Calculated properties

| crystal | symmetry | system | method | result | expt. |
|---|---|---|---|---|---|
| ZrGeSi₄N₈ | Pm | - | r2SCAN | mean electron effective mass 0.92 electron masses | - |
| hexagonal zinc(II) sulfide | - | started as wurtzite | LDA | formation energy -0.91 eV per atom | ZnS (sphalerite, F-43m): formation enthalpy = -202.9 kJ/mol (298 K) |
| GST-124 | - | freestanding sheet | PBE | electron affinity 4.17 eV | - |
| IrSTe | Cm | - | PBEsol | formation energy -0.30 eV per atom | - |